Relaxed structures from a DFT study of Ge on Si's site at the Si core of the basal 30° Shockley partial in SiC (P63mc)

They can include metastable forms and reference structures, such as a clean host or a free molecule. Learned potentials proposed many of the starting structures, and made any amorphous part.

The defect in the dipole's cell (C448GeSi447, charge +1, net moment 1 μB), relaxed in r2SCAN:
896
Lattice="19.1785 -20.1684 -0.681 18.2296 20.1684 0.7312 0 0 12.3107" pbc="T T T"
C 20.702 -0.314 0.019
Si 11.868 0.265 0.049
Si 17.144 0.311 0.037
Si 20.812 -2.203 0.14
C 15.395 -0.331 0.091
C 17.269 -17.958 0.187
Si 20.835 -17.333 0.193
C 20.886 -15.443 0.248
C 20.894 -5.355 0.246
Si 19.102 -4.731 0.233
C 19.049 -2.835 0.163
C 24.419 -2.814 0.193
Si 15.49 -2.219 0.197
Si 26.191 -2.159 0.206
C 15.552 -15.434 0.282
Si 19.114 -14.809 0.258
C 19.14 -12.914 0.29
C 24.501 -12.928 0.314
Si 15.586 -12.286 0.324
Si 20.925 -12.291 0.291
C 15.592 -10.403 0.326
C 20.931 -10.399 0.304
Si 17.369 -9.772 0.303
Si 22.713 -9.765 0.325
C 17.361 -7.879 0.286
C 22.704 -7.863 0.32
Si 15.581 -7.26 0.3
Si 20.916 -7.247 0.286
C 15.561 -5.376 0.274
Si 13.781 -4.755 0.314
Si 24.466 -4.707 0.283
C 13.741 -2.863 0.278
Si 10.249 -2.318 0.339
C 13.805 -12.902 0.364
C 10.257 -10.389 0.429
C 26.287 -10.405 0.385
Si 12.036 -9.772 0.377
C 12.032 -7.892 0.358
Si 10.252 -7.284 0.419
Si 26.283 -7.218 0.393
C 10.248 -5.413 0.423
C 26.278 -5.303 0.361
Si 28.07 -9.772 0.451
C 28.066 -7.857 0.476
Si 8.478 -4.784 0.497
Si 29.896 -4.707 0.542
C 8.485 -2.906 0.536
C 31.673 -5.353 0.594
C 29.941 -2.808 0.6
Si 4.997 -2.222 0.65
Si 8.666 0.247 0.593
C 3.218 -2.845 0.665
Si 31.758 -2.196 0.685
C 5.072 -0.328 0.748
C 31.892 -0.3 0.832
Si 3.325 0.312 0.776
Si 35.423 0.321 0.831
Si 30.165 0.342 0.898
C 3.424 2.202 0.872
Si 7.05 2.786 0.938
C 8.847 2.114 0.99
C 30.203 2.242 1.018
Si 33.743 2.847 0.955
C 7.089 4.684 0.996
Si 5.303 5.337 0.964
Si 7.111 7.858 1.041
Si 28.489 2.99 1.144
Si 10.697 5.295 1.123
Si 32.02 5.378 1.067
C 10.689 7.211 1.125
C 28.492 4.838 1.168
Si 26.708 5.429 1.244
C 26.707 7.301 1.235
Si 12.472 7.851 1.207
Si 28.487 7.909 1.174
C 12.464 9.752 1.216
Si 24.925 10.402 1.23
C 24.928 12.281 1.225
Si 12.473 12.919 1.247
C 24.999 2.251 1.323
C 12.497 4.683 1.26
C 23.181 4.753 1.327
Si 16.076 5.349 1.33
Si 21.401 5.374 1.347
C 16.052 7.245 1.285
C 21.383 7.265 1.313
Si 17.827 7.876 1.306
Si 23.151 7.9 1.288
C 17.817 9.765 1.294
C 23.148 9.778 1.268
Si 14.248 10.387 1.262
Si 19.595 10.399 1.294
C 14.253 12.289 1.281
C 19.603 12.292 1.3
Si 17.827 12.914 1.308
Si 23.157 12.91 1.271
C 17.852 14.804 1.338
C 23.173 14.792 1.301
Si 16.081 15.436 1.336
Si 21.409 15.431 1.337
C 14.34 2.189 1.426
C 19.706 2.215 1.435
Si 12.523 2.785 1.356
Si 17.915 2.837 1.432
Si 23.22 2.867 1.379
C 17.865 4.725 1.362
C 16.131 17.333 1.395
Si 17.923 17.963 1.414
C 23.332 -0.302 1.544
Si 19.804 0.32 1.544
Si 25.052 0.351 1.457
C 18.001 19.858 1.491
C 18.059 -0.322 1.582
Si 14.451 0.298 1.604
C 19.93 -17.96 1.717
Si 18.168 -17.329 1.735
C 16.393 -2.847 1.736
C 21.725 -2.826 1.702
Si 18.148 -2.211 1.691
Si 23.493 -2.189 1.697
C 12.662 -0.352 1.697
C 18.215 -15.44 1.791
Si 16.448 -14.804 1.821
Si 21.793 -14.816 1.796
C 21.818 -12.917 1.828
Si 18.252 -12.29 1.834
C 18.259 -10.402 1.84
Si 20.038 -9.769 1.84
C 14.694 -7.88 1.848
C 20.029 -7.873 1.827
Si 18.246 -7.253 1.819
C 18.224 -5.365 1.784
C 23.578 -5.339 1.825
Si 16.439 -4.739 1.795
Si 21.778 -4.722 1.78
C 27.202 -2.723 1.821
Si 12.827 -2.234 1.81
C 16.47 -12.913 1.854
Si 12.925 -12.271 1.914
Si 23.606 -12.296 1.851
C 12.927 -10.396 1.907
C 23.609 -10.398 1.87
Si 14.703 -9.77 1.867
Si 25.393 -9.764 1.915
C 25.386 -7.85 1.922
Si 12.913 -7.265 1.885
Si 23.595 -7.236 1.864
C 12.893 -5.379 1.869
Si 11.113 -4.757 1.945
Si 27.189 -4.662 1.906
Si 9.363 -9.772 1.976
C 9.361 -7.898 1.963
Si 7.588 -7.275 2.023
Si 28.965 -7.23 2.033
C 7.597 -5.4 2.046
C 28.974 -5.321 2.049
C 11.066 -2.832 1.952
Si 5.837 -4.749 2.106
Si 7.664 -2.259 2.118
Si 29.05 -2.167 2.135
Si 32.583 -4.727 2.156
C 5.875 -2.856 2.163
C 32.633 -2.828 2.222
Si 2.347 -2.209 2.214
C 7.825 -0.367 2.196
Si 34.435 -2.203 2.262
C 2.418 -0.314 2.292
Si 0.667 0.318 2.313
Si 6.025 0.287 2.277
C 29.276 -0.293 2.44
C 34.526 -0.308 2.361
Si 32.775 0.329 2.394
Si 27.639 0.55 2.385
C 6.124 2.174 2.444
Si 4.344 2.819 2.429
C 32.848 2.219 2.49
C 4.394 4.712 2.487
Si 9.78 2.726 2.62
Si 31.101 2.865 2.557
C 9.791 4.645 2.626
C 31.126 4.751 2.612
Si 8 5.308 2.559
C 8.007 7.22 2.585
C 27.622 2.37 2.706
Si 29.374 5.427 2.695
C 29.377 7.299 2.706
Si 9.792 7.847 2.653
C 9.786 9.754 2.68
Si 11.569 10.389 2.746
Si 25.851 2.924 2.828
C 25.828 4.792 2.802
Si 13.394 5.328 2.801
Si 24.052 5.4 2.849
C 13.375 7.23 2.761
C 24.043 7.283 2.824
Si 15.153 7.865 2.812
Si 20.492 7.885 2.849
Si 25.816 7.907 2.78
C 15.143 9.758 2.807
C 20.485 9.77 2.831
C 25.814 9.778 2.761
Si 16.925 10.393 2.83
Si 22.26 10.404 2.812
C 11.569 12.299 2.771
C 16.931 12.29 2.842
C 22.267 12.291 2.812
Si 15.153 12.913 2.83
Si 20.494 12.915 2.84
C 11.606 2.135 2.898
C 22.358 2.229 2.939
C 15.191 4.713 2.87
C 20.527 4.735 2.898
Si 18.743 5.361 2.894
C 18.72 7.255 2.853
C 15.178 14.806 2.86
C 20.515 14.801 2.87
Si 18.749 15.435 2.886
C 18.793 17.329 2.943
C 26.059 -0.248 3.015
C 17.037 2.205 2.98
Si 15.237 2.823 2.953
Si 20.574 2.848 2.959
C 15.403 -0.335 3.136
C 20.701 -0.313 3.107
Si 17.148 0.31 3.095
Si 22.444 0.336 3.062
C 19.049 -2.834 3.245
Si 20.812 -2.202 3.221
C 17.271 -17.957 3.265
Si 20.837 -17.333 3.269
C 20.887 -15.443 3.325
Si 19.115 -14.809 3.335
C 15.562 -5.376 3.349
C 20.894 -5.355 3.326
Si 19.102 -4.73 3.312
C 13.742 -2.867 3.335
C 24.447 -2.79 3.268
Si 15.49 -2.223 3.262
Si 26.232 -2.129 3.288
Si 11.791 0.254 3.297
C 15.553 -15.434 3.36
C 13.806 -12.903 3.441
C 19.14 -12.914 3.368
C 24.499 -12.925 3.392
Si 15.586 -12.286 3.4
Si 20.925 -12.291 3.369
C 15.592 -10.403 3.4
C 20.931 -10.399 3.381
Si 17.369 -9.772 3.38
Si 22.713 -9.766 3.403
C 12.032 -7.892 3.435
C 17.361 -7.879 3.363
C 22.704 -7.864 3.398
Si 15.582 -7.261 3.378
Si 20.916 -7.247 3.365
C 26.281 -5.302 3.437
Si 13.782 -4.758 3.386
Si 24.476 -4.696 3.359
C 10.256 -10.388 3.507
C 26.287 -10.405 3.463
Si 12.036 -9.772 3.453
Si 28.07 -9.772 3.529
Si 10.252 -7.285 3.487
Si 26.284 -7.217 3.47
C 10.247 -5.416 3.493
C 28.066 -7.858 3.554
Si 8.475 -4.79 3.586
Si 29.894 -4.708 3.621
C 8.473 -2.917 3.647
Si 10.228 -2.316 3.599
C 31.672 -5.353 3.672
C 3.219 -2.845 3.736
C 29.936 -2.807 3.684
Si 4.999 -2.221 3.719
Si 31.752 -2.193 3.767
C 5.081 -0.327 3.791
Si 3.329 0.311 3.833
Si 8.593 0.262 3.842
C 31.868 -0.296 3.923
Si 35.427 0.321 3.912
C 3.427 2.201 3.947
Si 30.126 0.355 3.979
Si 7.035 2.802 4.023
Si 33.745 2.848 4.033
Si 5.299 5.342 4.042
C 8.811 2.138 4.086
C 30.211 2.24 4.103
C 7.081 4.694 4.075
Si 32.022 5.378 4.144
Si 7.11 7.858 4.119
C 10.217 -0.507 4.162
Si 28.49 2.937 4.221
C 28.487 4.803 4.248
Si 10.699 5.295 4.197
C 10.69 7.211 4.201
C 12.502 4.688 4.331
Si 26.711 5.419 4.321
C 26.709 7.295 4.312
Si 12.472 7.85 4.284
Si 28.486 7.911 4.253
C 12.464 9.752 4.294
C 23.149 9.777 4.345
Si 14.248 10.387 4.339
Si 24.925 10.402 4.307
C 24.928 12.282 4.301
Si 12.472 12.919 4.324
Si 23.158 12.91 4.346
C 25.002 2.264 4.399
Si 12.536 2.795 4.428
C 17.864 4.724 4.44
C 23.182 4.754 4.405
Si 16.074 5.348 4.408
Si 21.402 5.375 4.424
C 16.051 7.244 4.363
C 21.384 7.265 4.39
Si 17.826 7.876 4.384
Si 23.152 7.899 4.364
C 17.817 9.765 4.371
Si 19.595 10.399 4.372
C 14.252 12.29 4.359
C 19.602 12.292 4.378
Si 17.827 12.914 4.386
C 17.852 14.804 4.416
C 23.173 14.792 4.374
Si 16.082 15.436 4.414
Si 21.409 15.431 4.412
Si 25.115 0.381 4.514
C 14.357 2.191 4.498
C 19.703 2.215 4.513
Si 17.912 2.835 4.51
Si 23.22 2.87 4.455
C 16.132 17.332 4.474
Si 17.924 17.962 4.492
C 23.377 -0.291 4.61
Si 19.794 0.32 4.624
C 18.004 19.858 4.572
C 18.041 -0.321 4.662
Si 14.535 0.297 4.666
C 19.934 -17.961 4.795
Si 18.17 -17.329 4.813
C 16.382 -2.843 4.815
C 21.736 -2.82 4.777
Si 18.141 -2.21 4.769
Si 23.506 -2.181 4.771
C 12.847 -0.367 4.753
C 18.216 -15.44 4.869
Si 16.449 -14.804 4.899
Si 21.79 -14.812 4.875
C 16.47 -12.912 4.931
C 21.816 -12.914 4.906
Si 18.252 -12.289 4.912
Si 23.606 -12.296 4.929
C 18.258 -10.402 4.918
C 23.609 -10.398 4.948
Si 14.707 -9.776 4.945
Si 20.038 -9.769 4.917
C 14.704 -7.894 4.926
C 20.028 -7.872 4.905
Si 18.244 -7.253 4.897
Si 23.596 -7.234 4.94
C 12.927 -5.418 4.946
C 18.221 -5.364 4.862
C 23.582 -5.335 4.898
Si 16.434 -4.738 4.874
Si 21.782 -4.719 4.856
C 27.196 -2.733 4.904
Si 12.872 -2.261 4.883
Si 12.925 -12.272 4.991
C 12.927 -10.396 4.985
Si 25.393 -9.764 4.992
C 9.364 -7.89 5.042
C 25.387 -7.849 4.999
Si 12.929 -7.285 4.962
Si 11.153 -4.837 5.019
Si 27.187 -4.668 4.984
C 11.166 -3.008 5.022
Si 9.364 -9.768 5.054
Si 7.587 -7.276 5.102
Si 28.964 -7.232 5.111
C 7.589 -5.405 5.126
C 28.972 -5.324 5.127
Si 5.828 -4.755 5.184
Si 32.583 -4.728 5.233
C 5.842 -2.87 5.243
Si 7.601 -2.251 5.199
Si 29.024 -2.167 5.209
C 32.635 -2.829 5.298
Si 2.355 -2.209 5.292
Si 34.436 -2.204 5.339
C 7.614 -0.358 5.296
C 2.438 -0.314 5.368
C 34.527 -0.308 5.436
Si 0.677 0.317 5.391
Si 5.928 0.303 5.368
C 29.169 -0.268 5.485
Si 32.779 0.331 5.463
C 6.1 2.188 5.525
Si 4.333 2.831 5.509
C 32.851 2.22 5.568
Si 31.107 2.87 5.633
C 4.387 4.72 5.565
Si 8.002 5.309 5.636
Si 9.799 2.739 5.688
C 9.796 4.652 5.703
C 31.128 4.753 5.689
C 8.007 7.221 5.663
Si 9.792 7.846 5.731
C 27.596 2.36 5.784
Si 29.374 5.423 5.765
C 13.373 7.228 5.84
C 29.376 7.296 5.78
C 9.786 9.753 5.757
C 25.815 9.78 5.838
Si 11.569 10.389 5.823
C 11.568 12.298 5.849
C 10.243 -0.515 5.901
Si 25.83 2.933 5.911
C 25.824 4.795 5.883
Si 13.392 5.325 5.882
Si 24.048 5.403 5.927
C 18.721 7.255 5.93
C 24.042 7.284 5.902
Si 15.152 7.864 5.89
Si 20.492 7.886 5.926
Si 25.817 7.907 5.857
C 15.143 9.758 5.885
C 20.485 9.771 5.909
Si 16.924 10.393 5.907
Si 22.261 10.404 5.889
C 16.931 12.29 5.92
C 22.268 12.292 5.89
Si 15.153 12.912 5.907
Si 20.495 12.915 5.917
C 15.178 14.806 5.937
C 20.517 14.802 5.947
Si 27.615 0.551 6.003
C 11.637 2.154 5.958
C 22.36 2.23 6.015
Si 15.233 2.822 6.034
Si 20.574 2.848 6.036
C 15.189 4.712 5.951
C 20.528 4.736 5.975
Si 18.743 5.361 5.971
Si 18.75 15.435 5.964
C 18.798 17.33 6.021
C 25.99 -0.277 6.103
Si 22.456 0.337 6.128
C 17.034 2.206 6.062
C 15.394 -0.33 6.246
C 20.71 -0.312 6.175
Si 11.867 0.265 6.204
Si 17.142 0.311 6.191
C 17.271 -17.957 6.343
Si 20.836 -17.333 6.349
C 19.052 -2.834 6.319
C 24.438 -2.797 6.349
Si 20.816 -2.201 6.295
C 15.553 -15.434 6.438
C 20.887 -15.442 6.403
Si 19.115 -14.809 6.413
C 19.14 -12.914 6.445
Si 20.926 -12.29 6.447
C 17.361 -7.879 6.442
Si 20.917 -7.246 6.442
C 15.561 -5.376 6.429
C 20.896 -5.354 6.401
Si 19.103 -4.73 6.388
Si 24.472 -4.701 6.438
C 13.741 -2.863 6.434
Si 15.489 -2.219 6.352
Si 26.218 -2.157 6.372
C 13.806 -12.902 6.519
C 24.501 -12.928 6.47
Si 15.586 -12.286 6.479
C 15.592 -10.403 6.481
C 20.931 -10.399 6.459
C 26.287 -10.405 6.54
Si 12.036 -9.772 6.532
Si 17.369 -9.772 6.458
Si 22.713 -9.765 6.48
C 12.032 -7.892 6.513
C 22.705 -7.862 6.475
Si 15.581 -7.26 6.456
Si 26.283 -7.218 6.548
C 26.28 -5.303 6.516
Si 13.78 -4.755 6.469
Si 10.248 -2.318 6.494
C 10.256 -10.389 6.583
Si 28.07 -9.773 6.606
C 28.066 -7.858 6.632
Si 10.252 -7.284 6.574
C 10.248 -5.413 6.578
C 31.671 -5.351 6.749
Si 8.478 -4.784 6.652
Si 29.894 -4.707 6.695
C 8.485 -2.906 6.692
Si 8.666 0.247 6.748
C 3.219 -2.845 6.82
C 29.935 -2.802 6.751
Si 4.997 -2.222 6.805
Si 31.753 -2.197 6.838
C 5.073 -0.328 6.903
Si 3.325 0.312 6.931
C 31.871 -0.298 6.982
Si 35.425 0.321 6.987
Si 30.147 0.358 7.046
C 3.425 2.202 7.028
C 8.847 2.114 7.145
Si 7.05 2.786 7.093
Si 33.745 2.848 7.111
Si 5.303 5.337 7.119
C 30.207 2.245 7.175
C 7.089 4.684 7.151
Si 32.022 5.379 7.222
Si 7.111 7.858 7.196
Si 28.493 2.97 7.3
C 28.487 4.819 7.32
Si 10.697 5.295 7.278
C 10.689 7.21 7.28
Si 28.487 7.909 7.329
C 12.497 4.683 7.415
Si 26.707 5.424 7.401
C 16.052 7.245 7.44
C 26.708 7.297 7.39
Si 12.472 7.851 7.362
Si 23.152 7.899 7.443
C 12.464 9.752 7.371
C 17.817 9.765 7.449
C 23.149 9.777 7.423
Si 14.248 10.388 7.417
Si 19.595 10.399 7.449
Si 24.925 10.401 7.385
C 14.252 12.29 7.436
C 24.928 12.281 7.38
Si 12.472 12.919 7.402
Si 23.157 12.91 7.426
C 24.993 2.258 7.481
Si 12.523 2.785 7.511
Si 23.213 2.871 7.535
C 17.865 4.726 7.517
C 23.181 4.754 7.483
Si 16.075 5.349 7.485
Si 21.4 5.375 7.502
C 21.383 7.265 7.468
Si 17.826 7.876 7.462
C 19.602 12.292 7.455
Si 17.827 12.914 7.463
C 17.852 14.804 7.493
C 23.173 14.792 7.456
Si 16.081 15.436 7.491
Si 21.409 15.431 7.492
Si 25.067 0.369 7.618
C 14.34 2.189 7.581
C 19.705 2.215 7.589
Si 17.914 2.837 7.587
C 16.131 17.333 7.551
Si 17.924 17.963 7.569
C 18.003 19.858 7.647
C 18.058 -0.322 7.734
C 23.35 -0.297 7.695
Si 19.802 0.321 7.696
Si 18.147 -2.211 7.845
Si 14.45 0.298 7.759
C 19.931 -17.96 7.873
Si 18.169 -17.328 7.891
C 18.215 -15.439 7.946
C 18.224 -5.365 7.938
Si 21.779 -4.72 7.935
C 16.393 -2.847 7.89
C 21.731 -2.822 7.856
Si 23.5 -2.186 7.854
C 12.662 -0.352 7.852
Si 16.449 -14.803 7.977
Si 21.793 -14.816 7.952
C 16.471 -12.912 8.009
C 21.818 -12.917 7.983
Si 18.252 -12.289 7.989
Si 23.606 -12.296 8.006
C 18.259 -10.402 7.996
C 23.609 -10.398 8.025
Si 14.702 -9.77 8.023
Si 20.038 -9.769 7.995
C 14.694 -7.88 8.004
C 20.029 -7.872 7.982
Si 12.912 -7.265 8.04
Si 18.246 -7.253 7.974
Si 23.596 -7.234 8.018
C 12.893 -5.379 8.024
C 23.581 -5.335 7.978
Si 16.439 -4.739 7.95
C 27.2 -2.731 7.983
Si 12.827 -2.234 7.965
Si 12.925 -12.271 8.068
C 12.927 -10.397 8.062
Si 9.363 -9.772 8.131
Si 25.393 -9.764 8.07
C 9.361 -7.898 8.118
C 25.387 -7.85 8.077
Si 11.112 -4.757 8.101
Si 27.188 -4.669 8.063
C 11.066 -2.832 8.108
Si 7.588 -7.275 8.178
Si 28.965 -7.231 8.188
C 7.597 -5.4 8.201
C 28.974 -5.321 8.203
Si 5.837 -4.749 8.261
Si 32.582 -4.726 8.311
C 5.875 -2.856 8.319
Si 7.664 -2.259 8.273
Si 29.038 -2.178 8.287
C 32.631 -2.826 8.375
Si 2.348 -2.209 8.37
Si 34.434 -2.203 8.416
C 7.826 -0.367 8.351
C 2.419 -0.314 8.447
Si 6.025 0.287 8.432
C 34.52 -0.307 8.512
Si 0.668 0.318 8.468
Si 32.769 0.332 8.544
C 29.228 -0.287 8.564
C 6.125 2.174 8.6
C 32.847 2.22 8.644
Si 4.344 2.819 8.584
C 4.394 4.712 8.642
Si 27.609 0.55 8.657
Si 31.102 2.87 8.716
Si 8 5.308 8.715
C 8.007 7.22 8.74
Si 9.78 2.726 8.776
C 9.791 4.645 8.781
C 31.126 4.753 8.766
Si 29.374 5.426 8.847
Si 9.792 7.847 8.809
C 9.786 9.754 8.835
C 27.607 2.361 8.858
C 13.375 7.23 8.917
C 29.376 7.298 8.857
Si 25.815 7.908 8.935
C 25.814 9.779 8.915
Si 11.569 10.389 8.901
C 11.569 12.299 8.926
Si 25.833 2.928 8.993
C 15.191 4.713 9.025
C 25.825 4.793 8.96
Si 13.394 5.328 8.956
Si 18.742 5.362 9.049
Si 24.048 5.402 9.006
C 18.72 7.255 9.008
C 24.042 7.283 8.98
Si 15.153 7.865 8.967
Si 20.491 7.886 9.004
C 15.143 9.758 8.963
C 20.485 9.771 8.987
Si 16.925 10.393 8.985
Si 22.26 10.404 8.966
C 16.931 12.291 8.997
C 22.267 12.291 8.967
Si 15.152 12.913 8.985
Si 20.494 12.915 8.995
C 15.177 14.807 9.015
C 20.516 14.801 9.025
Si 18.749 15.435 9.042
C 11.606 2.135 9.054
C 17.037 2.205 9.135
C 22.353 2.23 9.093
Si 15.237 2.823 9.109
Si 20.571 2.849 9.114
C 20.526 4.736 9.053
C 18.794 17.329 9.098
C 26.043 -0.255 9.18
Si 17.147 0.31 9.248
Si 22.435 0.336 9.211
C 15.403 -0.335 9.29
C 20.695 -0.313 9.253
C 17.27 -17.957 9.42
Si 20.837 -17.333 9.424
C 19.048 -2.835 9.398
C 24.445 -2.79 9.427
Si 15.49 -2.223 9.417
Si 20.81 -2.201 9.374
C 15.553 -15.434 9.515
C 20.887 -15.443 9.48
Si 19.115 -14.809 9.491
C 19.14 -12.914 9.523
C 24.499 -12.925 9.547
Si 20.925 -12.291 9.524
C 20.931 -10.399 9.536
Si 17.369 -9.772 9.535
C 17.361 -7.879 9.518
Si 15.582 -7.261 9.533
Si 20.916 -7.247 9.519
C 15.562 -5.376 9.504
C 20.894 -5.355 9.479
Si 13.782 -4.758 9.541
Si 19.101 -4.73 9.467
Si 24.475 -4.697 9.516
C 13.742 -2.867 9.49
Si 26.231 -2.14 9.455
Si 11.791 0.254 9.453
C 13.806 -12.902 9.596
Si 15.586 -12.286 9.556
C 15.592 -10.403 9.555
C 26.287 -10.405 9.618
Si 12.036 -9.772 9.608
Si 22.713 -9.766 9.558
C 12.032 -7.892 9.59
C 22.704 -7.864 9.552
Si 10.252 -7.285 9.642
Si 26.283 -7.218 9.626
C 10.247 -5.416 9.649
C 26.28 -5.303 9.594
C 10.256 -10.388 9.661
Si 28.07 -9.772 9.684
C 28.066 -7.857 9.709
Si 8.475 -4.79 9.741
C 31.671 -5.351 9.827
Si 29.894 -4.707 9.775
C 8.473 -2.917 9.802
C 29.933 -2.803 9.834
Si 10.228 -2.316 9.755
C 3.219 -2.845 9.892
Si 4.999 -2.221 9.875
Si 31.749 -2.192 9.919
C 5.082 -0.327 9.947
Si 3.329 0.311 9.988
Si 8.593 0.262 9.997
C 31.856 -0.293 10.065
Si 35.425 0.321 10.064
Si 30.114 0.365 10.144
C 3.427 2.201 10.102
C 8.812 2.138 10.242
Si 7.035 2.802 10.178
Si 33.744 2.848 10.189
C 7.081 4.694 10.231
Si 5.299 5.342 10.198
C 10.217 -0.507 10.317
C 30.202 2.247 10.254
Si 32.021 5.379 10.3
Si 7.111 7.858 10.274
Si 28.481 2.95 10.386
C 28.486 4.813 10.394
Si 10.699 5.295 10.353
C 10.69 7.21 10.356
Si 12.472 7.85 10.439
Si 28.486 7.911 10.406
C 12.464 9.752 10.449
C 12.503 4.688 10.487
Si 26.709 5.425 10.479
C 16.051 7.244 10.518
C 21.382 7.266 10.545
C 26.708 7.299 10.467
Si 17.826 7.876 10.54
Si 23.15 7.901 10.52
C 17.817 9.765 10.527
C 23.148 9.778 10.5
Si 14.248 10.388 10.495
Si 19.595 10.399 10.527
Si 24.925 10.403 10.462
C 14.252 12.29 10.514
C 19.602 12.292 10.533
C 24.928 12.283 10.456
Si 12.472 12.919 10.48
Si 17.827 12.914 10.541
Si 23.157 12.91 10.502
C 23.173 14.792 10.529
C 24.991 2.26 10.556
Si 12.536 2.795 10.583
Si 23.214 2.87 10.611
C 17.863 4.724 10.595
C 23.179 4.755 10.56
Si 16.074 5.348 10.564
Si 21.4 5.376 10.579
C 17.852 14.804 10.571
Si 16.081 15.436 10.569
Si 21.409 15.431 10.567
C 16.131 17.333 10.628
Si 17.923 17.963 10.647
Si 25.078 0.369 10.68
C 14.357 2.191 10.653
C 19.703 2.214 10.668
Si 17.912 2.835 10.666
C 18.002 19.858 10.726
C 18.04 -0.321 10.816
C 23.343 -0.293 10.751
Si 14.536 0.297 10.821
Si 19.792 0.319 10.776
C 21.728 -2.823 10.931
Si 18.14 -2.21 10.924
Si 23.495 -2.181 10.926
C 12.847 -0.367 10.909
C 19.933 -17.961 10.95
Si 18.17 -17.329 10.968
C 18.215 -15.44 11.024
Si 21.79 -14.812 11.03
C 18.221 -5.365 11.017
Si 16.434 -4.738 11.029
Si 21.779 -4.721 11.011
C 16.382 -2.843 10.969
Si 12.873 -2.261 11.039
Si 16.448 -14.804 11.055
C 16.47 -12.912 11.087
C 21.816 -12.914 11.062
Si 12.925 -12.27 11.146
Si 18.252 -12.289 11.067
Si 23.605 -12.296 11.085
C 12.928 -10.395 11.14
C 18.258 -10.402 11.073
C 23.609 -10.398 11.103
Si 14.707 -9.775 11.1
Si 20.037 -9.769 11.072
Si 25.393 -9.764 11.148
C 14.705 -7.893 11.081
C 20.028 -7.873 11.06
Si 12.929 -7.285 11.118
Si 18.244 -7.253 11.052
Si 23.595 -7.236 11.094
C 12.927 -5.418 11.102
C 23.579 -5.34 11.052
Si 27.188 -4.667 11.141
C 27.198 -2.733 11.062
Si 9.365 -9.768 11.21
C 9.364 -7.89 11.197
C 25.387 -7.85 11.155
Si 11.153 -4.837 11.175
C 11.167 -3.008 11.177
Si 7.587 -7.276 11.258
Si 28.965 -7.23 11.266
C 7.589 -5.405 11.282
C 28.973 -5.322 11.282
Si 5.828 -4.755 11.339
Si 32.583 -4.727 11.388
C 5.842 -2.87 11.398
Si 7.601 -2.251 11.355
Si 2.354 -2.209 11.447
Si 29.033 -2.164 11.371
C 32.634 -2.828 11.45
Si 34.434 -2.203 11.492
C 7.614 -0.358 11.451
C 2.437 -0.314 11.523
Si 0.676 0.317 11.545
Si 5.928 0.303 11.524
C 29.225 -0.289 11.647
C 34.524 -0.307 11.586
Si 32.775 0.332 11.617
C 6.1 2.188 11.68
C 32.847 2.221 11.721
Si 4.333 2.831 11.664
C 4.387 4.72 11.72
Si 9.799 2.739 11.843
Si 31.101 2.869 11.791
C 31.126 4.754 11.843
Si 8.002 5.309 11.792
C 8.008 7.221 11.818
C 27.59 2.435 11.931
C 9.796 4.652 11.858
Si 29.374 5.428 11.919
C 29.377 7.3 11.933
Si 9.792 7.846 11.886
C 9.786 9.754 11.913
C 25.815 4.809 12.037
Si 13.392 5.324 12.037
C 13.373 7.228 11.995
Si 15.153 7.864 12.045
Si 25.815 7.91 12.012
C 15.143 9.758 12.04
C 25.815 9.781 11.993
Si 11.569 10.389 11.979
Si 22.261 10.405 12.044
C 11.569 12.299 12.004
C 22.268 12.292 12.045
C 10.243 -0.515 12.056
C 11.637 2.154 12.113
Si 25.828 2.946 12.061
C 15.189 4.712 12.106
C 20.527 4.736 12.131
Si 18.743 5.361 12.126
Si 24.044 5.409 12.083
C 18.721 7.255 12.085
C 24.039 7.289 12.057
Si 20.492 7.886 12.082
C 20.485 9.771 12.064
Si 16.924 10.393 12.063
C 16.931 12.29 12.075
Si 15.153 12.913 12.063
Si 20.495 12.916 12.072
C 15.178 14.806 12.092
C 20.517 14.802 12.103
Si 18.75 15.436 12.119
C 25.879 -0.32 12.22
C 17.035 2.205 12.218
C 22.357 2.229 12.172
Si 15.234 2.822 12.19
Si 20.574 2.848 12.192
C 18.797 17.331 12.176
Si 22.445 0.334 12.282
Ge 27.585 0.543 12.296
